Simulation summary

At the r²SCAN level, FeIrZn (Cmcm) shows a ρλ along the worst axis of 28.8 ×10⁻¹⁶ Ω m².
At the r²SCAN level, YRhGa₂ (Cmcm) shows a ρλ along the worst axis of 12.9 ×10⁻¹⁶ Ω m².
At the r²SCAN level, La₃Pd₄As₄ (Immm) shows a ρλ along the worst axis of 125 ×10⁻¹⁶ Ω m².
According to r²SCAN, MgAu6Sn (P4/mmm) has a ρλ along the worst axis of 12.4 ×10⁻¹⁶ Ω m².
According to r²SCAN, Fe₃Ni₁₂Al (P4/mmm) has a ρλ along the worst axis of 13.6 ×10⁻¹⁶ Ω m² and a spin polarisation of the current of 65 %.
According to r²SCAN, Hf₂Nb₃Si₄ (P2₁/c) has a ρλ along the worst axis of 26.2 ×10⁻¹⁶ Ω m².
At the r²SCAN+rVV10 level, AuAsSe (Cm) shows a ρλ along the worst axis of 106 ×10⁻¹⁶ Ω m².
According to r²SCAN+rVV10, SrCa₂YSe₄ (P2/m) has a ρλ along the worst axis of 34.5 ×10⁻¹⁶ Ω m².
According to r²SCAN, ScAu3Al2 (P63/mmc) has a ρλ along the worst axis of 72.5 ×10⁻¹⁶ Ω m².
At the r²SCAN level, Sc₂Pt₂Zn (Immm) shows a ρλ along the worst axis of 25.8 ×10⁻¹⁶ Ω m².
At the r²SCAN level, SrIrGa (C2/m) shows a ρλ along the worst axis of 34.2 ×10⁻¹⁶ Ω m².
According to r²SCAN, Sc2Ti2CBi2 (I4/mmm) has a ρλ along the worst axis of 47.4 ×10⁻¹⁶ Ω m².
At the r²SCAN level, Pd₇SnSe₂ (I4/mmm) shows a ρλ along the worst axis of 22.7 ×10⁻¹⁶ Ω m².
According to r²SCAN, Ca₃Al₈ (Immm) has a ρλ along the worst axis of 50.4 ×10⁻¹⁶ Ω m².
According to r²SCAN+U+rVV10, Cs₄CuSb₂Br₁₂ (C2/m) has a ρλ along the worst axis of 511 ×10⁻¹⁶ Ω m².
At the r²SCAN level, CaIr₄B₄ (P4₂/n) shows a ρλ along the worst axis of 40.5 ×10⁻¹⁶ Ω m².
According to r²SCAN, RhTi₂Se₄ (C2/m) has a ρλ along the worst axis of 27.3 ×10⁻¹⁶ Ω m².
At the r²SCAN+rVV10 level, Sr₂Pt₄Bi₃Sb (P4̄m2) shows a ρλ along the worst axis of 60.8 ×10⁻¹⁶ Ω m².
According to r²SCAN, HfZrNb₂ (Cmm2) has a ρλ along the worst axis of 13.1 ×10⁻¹⁶ Ω m².
At the r²SCAN level, HfTi₂As (Cmcm) shows a ρλ along the worst axis of 52.4 ×10⁻¹⁶ Ω m².
At the r²SCAN level, Mg₃Hf₂TaN₆ (C2/m) shows a ρλ along the worst axis of 44.8 ×10⁻¹⁶ Ω m².
According to r²SCAN, Ba₂Ag₇Zn₂ (C2/m) has a ρλ along the worst axis of 52.8 ×10⁻¹⁶ Ω m².
According to r²SCAN+rVV10, Ni₂PdSe₆ (C2/m) has a ρλ along the worst axis of 19.5 ×10⁻¹⁶ Ω m².
At the r²SCAN level, La3Cu4Zn7 (C2/m) shows a ρλ along the worst axis of 26.3 ×10⁻¹⁶ Ω m².